r²SCAN predicts that sylvanite (AgAuTe4) has an orientation-averaged Young's modulus of 45.9 GPa, an effective isotropic Poisson ratio of 0.253, an elastic stiffness constant C11 of 59.0 GPa, an elastic stiffness constant C12 of 22.6 GPa, an elastic stiffness constant C13 of 21.9 GPa and an elastic stiffness constant C33 of 75.3 GPa.

r²SCAN gives barium manganese fluoride (Cmc21) an orientation-averaged Young's modulus of 61.6 GPa, an effective isotropic Poisson ratio of 0.325, an elastic stiffness constant C11 of 141 GPa, an elastic stiffness constant C12 of 41.3 GPa, an elastic stiffness constant C13 of 60.1 GPa and an elastic stiffness constant C33 of 68.1 GPa.